DFT results

When Ag1 La2 Mg4 Pd1 [Amm2, No. 38] is calculated with DFT-r2SCAN, the elastic stiffness constant C44 is 24.6 GPa, the elastic stiffness constant C55 is 27.4 GPa and the elastic stiffness constant C66 is 45.3 GPa.